Calculated properties

Cs2SrU2S7 (cesium strontium uranium sulfide) [I4/mmm, no. 139] / r²SCAN+rVV10 / computed minimum direct band gap 1.19 eV / computed band-gap energy (incl. SOC) 0.85 eV
Ni1 O4 Se1 [C2/c, no. 15] / r²SCAN+U / computed minimum direct band gap 3.01 eV
Cs2LiRhCl6 (cesium lithium rhodium chloride) [P-3m1, no. 164] / HSE06 / computed minimum direct band gap 3.46 eV / computed band-gap energy (incl. SOC) 3.41 eV
CaZrTi2O7 [C2] / HSE06 / computed minimum direct band gap 5.56 eV / computed band-gap energy (incl. SOC) 5.41 eV